Computed values

## BuSH adsorbed on bare Cu2O(111), coverage 0.81 per nm², intact
r²SCAN+rVV10 results
d_min(S_ads-Cu_surf): 2.16 Å
maximum adsorption-induced S–C bond length change: 0.026 Å
maximum adsorption-induced C–H bond length change: 0.015 Å
maximum adsorption-induced S–H bond length change: 0.011 Å